Simulation summary

GaMgSrGe2(100) slab [I-4m2], slab thickness = 4.3 Å | HSE12s (remark: doubtful: it includes the strain energy of another functional's geometry) | surface energy σ 0.78 J/m^2
L21 InCu2Er | HISS | calculated band gap 0.00 eV
TiPt3TeSe7 [Cm], 2D sheet, number of layers: 2 | HSEsol (remark: doubtful) | ionization potential (IP) 5.79 eV
CuCaAs [P-6m2], neutral interstitial O atom (O(i)), 24 atoms per supercell | DFT (PBEsol) | density of electronic states g(E) within roughly 0.4 eV on either side of the Fermi level 0.261 states/eV per atom
NbRuFePt [Pmmm], neutral Ru vacancy, 32-atom cell | r2SCAN+rVV10 | density of electronic states g(E) within roughly 0.4 eV on either side of the Fermi level 0.579 states/eV per atom | spin polarisation near the Fermi level -48.38 % | total magnetization of the cell 20.22 μ_B | largest single-site spin moment (m_max) 2.934 μ_B
RbSb2Se4(110) slab [P-1], slab thickness = 10.6 Å | HSE06 hybrid DFT | ionization potential (IP) 5.06 eV
SnTe3(100) slab [P4/nmm], slab thickness = 8.8 Å | MACE-MPA-0 (machine-learned potential) (remark: doubtful: the cells may differ in a second way, such as a distortion that only some of them made, so their differences needn't come from the stated change) | surface energy σ 0.17 J/m^2
Ni2Cu4Pd [P-1] | DFT (PBEsol) | density of electronic states g(E) within roughly 0.4 eV on either side of the Fermi level 0.937 states/eV per atom
Pt7MgCa2P3 [I-4m2], neutral Pt vacancy (V(Pt)) (site 2 of 4), 26-atom host supercell, chemical potentials taken from the elemental phases | r2SCAN+rVV10 | defect formation enthalpy ΔH_f 1.79 eV
Cu4Ag(100) slab [P4/nmm], slab thickness = 10.8 Å | DFT (PBEsol) | mean nearest-neighbour distance 2.486 Å | film thickness (nucleus to nucleus) 9.771 Å | separation of the closest pair of atoms 2.402 Å
MgLaPt [P4/nmm], Cd substituting for Mg, 1 in 8 | PET-OMat-S (machine-learned potential) | substitution energy E_sub 0.03 eV
Mg2ZrRh [I4/mmm], (100) surface, 8.6 Å film | HSE06 hybrid DFT | work function φ 3.68 eV
Al5Ga2As2Sb5 [R3m] | r2SCAN meta-GGA | lattice parameter a 4.262 Å | cell parameter along the c axis 73.09 Å
MgNi2Ga [P4/mmm], (110) surface, 6.2 Å film | r2SCAN+rVV10 (remark: doubtful) | density of electronic states g(E) within roughly 0.2 eV on either side of the Fermi level 0.682 states/eV per atom
Sc4Ni5Zn [P4/mmm] | HSE06 hybrid DFT | density of electronic states g(E) within roughly 0.4 eV on either side of the Fermi level 0.456 states/eV per atom
Cd3PbSe3Te [Pmm2] | DFT-LDA | calculated largest spacing between adjacent energy levels near the Fermi level 1.109 eV | calculated E_LUMO − E_HOMO 1.109 eV